Calculated properties

MgNiGa (space group I4mm) was studied in GGA-PBEsol (remark: without LO-TO splitting), where its ω_max(Γ) equals 303 cm⁻¹.

ScLi2Sb (space group P4/mmm) was studied in PET-OMAD-S (machine-learned potential) (remark: without LO-TO splitting), where its ω_max(Γ) equals 352 cm⁻¹.

Within r2SCAN+D3(BJ), CuCOBr (space group Pmn21) (remark: without LO-TO splitting) is found to have an ω_max(Γ) of 2144 cm⁻¹.

Within PET-MAD-S 1.6 (machine-learned potential), Ra2LaBiO6 (space group C2/m) (remark: without LO-TO splitting) is found to have an ω_max(Γ) of 588 cm⁻¹.